When TiMgTlCl$_6$ in No. 9 is calculated with r2SCAN+U+rVV10, the mean net atomic charge of Tl from Bader analysis is 0.80 e, the mean net atomic charge of Mg from Bader analysis is 1.74 e, the mean net atomic charge of Ti from Bader analysis is 1.93 e and the mean net atomic charge of Cl from Bader analysis is -0.75 e.

When C$_4$H$_{12}$Cl$_2$CoN$_{20}$ in No. 104 is calculated with r2SCAN+rVV10, the mean net atomic charge of Co from Bader analysis is 1.18 e, the mean net atomic charge of C from Bader analysis is 1.68 e, the mean net atomic charge of N from Bader analysis is -0.62 e, the mean net atomic charge of H from Bader analysis is 0.50 e and the mean net atomic charge of Cl from Bader analysis is -0.73 e.

We ran r2SCAN on VFeCoIr in Pmmm and found that its mean net atomic charge of V from Bader analysis is 1.15 e, its mean net atomic charge of Fe from Bader analysis is 0.26 e, its mean net atomic charge of Co from Bader analysis is -0.13 e and its mean net atomic charge of Ir from Bader analysis is -1.29 e.

When Ag$_3$NaCl$_6$ in No. 65 is calculated with r2SCAN+rVV10, the mean net atomic charge of Na from Bader analysis is 0.90 e, the mean net atomic charge of Ag from Bader analysis is 0.76 e and the mean net atomic charge of Cl from Bader analysis is -0.53 e.

When Zn$_2$AuTi$_2$ in No. 127 is calculated with r2SCAN, the mean net atomic charge of Ti from Bader analysis is 1.34 e, the mean net atomic charge of Au from Bader analysis is -1.30 e and the mean net atomic charge of Zn from Bader analysis is -0.69 e.

When Rh$_2$MnTi in No. 123 is calculated with r2SCAN, the mean net atomic charge of Ti from Bader analysis is 1.53 e, the mean net atomic charge of Mn from Bader analysis is 0.76 e and the mean net atomic charge of Rh from Bader analysis is -1.14 e.

When Zr$_2$TeSe$_2$ in No. 71 is calculated with r2SCAN+rVV10, the mean net atomic charge of Zr from Bader analysis is 1.73 e, the mean net atomic charge of Te from Bader analysis is -1.01 e and the mean net atomic charge of Se from Bader analysis is -1.23 e.

When Ag$_4$KF$_7$ in No. 8 is calculated with r2SCAN, the mean net atomic charge of K from Bader analysis is 0.89 e, the mean net atomic charge of Ag from Bader analysis is 1.01 e and the mean net atomic charge of F from Bader analysis is -0.70 e.

We ran r2SCAN+U on CuCaO$_2$ in No. 12 and found that its mean net atomic charge of Ca from Bader analysis is 1.54 e, its mean net atomic charge of Cu from Bader analysis is 1.09 e and its mean net atomic charge of O from Bader analysis is -1.32 e.

We ran r2SCAN on CoZr$_6$Si$_2$ in No. 189 and found that its mean net atomic charge of Zr from Bader analysis is 1.01 e, its mean net atomic charge of Co from Bader analysis is -2.12 e and its mean net atomic charge of Si from Bader analysis is -1.97 e.

We ran r2SCAN on Al$_2$AuY$_2$ in No. 127 and found that its mean net atomic charge of Y from Bader analysis is 1.48 e, its mean net atomic charge of Au from Bader analysis is -2.57 e and its mean net atomic charge of Al from Bader analysis is -0.19 e.

When Sn$_2$NbTi$_5$ in No. 115 is calculated with r2SCAN, the mean net atomic charge of Ti from Bader analysis is 0.72 e, the mean net atomic charge of Nb from Bader analysis is -0.36 e and the mean net atomic charge of Sn from Bader analysis is -1.63 e.

We ran r2SCAN+U on RuCuLaBaO$_6$ in No. 82 and found that its mean net atomic charge of Ba from Bader analysis is 1.58 e, its mean net atomic charge of La from Bader analysis is 2.18 e, its mean net atomic charge of Cu from Bader analysis is 1.24 e, its mean net atomic charge of Ru from Bader analysis is 2.06 e and its mean net atomic charge of O from Bader analysis is -1.18 e.

We ran r2SCAN on AlAgKF$_6$ in No. 5 and found that its mean net atomic charge of K from Bader analysis is 0.92 e, its mean net atomic charge of Ag from Bader analysis is 1.27 e, its mean net atomic charge of Al from Bader analysis is 2.63 e and its mean net atomic charge of F from Bader analysis is -0.80 e.

When ThCr2Si2-type Co$_2$LaP$_2$ is calculated with r2SCAN, the mean net atomic charge of La from Bader analysis is 1.55 e, the mean net atomic charge of Co from Bader analysis is 0.09 e and the mean net atomic charge of P from Bader analysis is -0.86 e.

We ran r2SCAN+U on MgCuP$_4$O$_{12}$ in No. 15 and found that its mean net atomic charge of Cu from Bader analysis is 1.41 e, its mean net atomic charge of Mg from Bader analysis is 1.80 e, its mean net atomic charge of P from Bader analysis is 3.89 e and its mean net atomic charge of O from Bader analysis is -1.56 e.

We ran r2SCAN on Zn$_8$Ir$_3$ in No. 12 and found that its mean net atomic charge of Ir from Bader analysis is -0.99 e and its mean net atomic charge of Zn from Bader analysis is 0.37 e.

We ran r2SCAN on AlMgLaCa in No. 216 and found that its mean net atomic charge of Ca from Bader analysis is 1.27 e, its mean net atomic charge of La from Bader analysis is 0.88 e, its mean net atomic charge of Mg from Bader analysis is -0.22 e and its mean net atomic charge of Al from Bader analysis is -1.93 e.

We ran r2SCAN+rVV10 on NbSrRbS$_4$ in No. 11 and found that its mean net atomic charge of Rb from Bader analysis is 0.84 e, its mean net atomic charge of Sr from Bader analysis is 1.56 e, its mean net atomic charge of Nb from Bader analysis is 1.90 e and its mean net atomic charge of S from Bader analysis is -1.08 e.

When Rb3Sn2I5Cl2 in I4/mmm is calculated with r2SCAN+rVV10, the mean net atomic charge of Rb from Bader analysis is 0.88 e, the mean net atomic charge of Sn from Bader analysis is 1.05 e, the mean net atomic charge of I from Bader analysis is -0.64 e and the mean net atomic charge of Cl from Bader analysis is -0.77 e.

When Zn$_4$Ni$_5$Nb in No. 123 is calculated with r2SCAN, the mean net atomic charge of Nb from Bader analysis is 0.84 e, the mean net atomic charge of Ni from Bader analysis is -0.34 e and the mean net atomic charge of Zn from Bader analysis is 0.22 e.

We ran r2SCAN on NiMoAs in No. 62 and found that its mean net atomic charge of Mo from Bader analysis is 0.70 e, its mean net atomic charge of Ni from Bader analysis is -0.07 e and its mean net atomic charge of As from Bader analysis is -0.63 e.

When IrAsSe in No. 61 is calculated with r2SCAN, the mean net atomic charge of Ir from Bader analysis is -0.05 e, the mean net atomic charge of As from Bader analysis is 0.30 e and the mean net atomic charge of Se from Bader analysis is -0.25 e.

When AlIn$_3$Au$_2$ in No. 115 is calculated with r2SCAN, the mean net atomic charge of Au from Bader analysis is -1.62 e, the mean net atomic charge of In from Bader analysis is 0.57 e and the mean net atomic charge of Al from Bader analysis is 1.53 e.